DFT results

Within PBEsol, AgZnAu₄Cd₂Ba₂ (space group C222) is found to have an average distance d_avg from Zn to the 8 nearest atoms of 2.894 angstrom.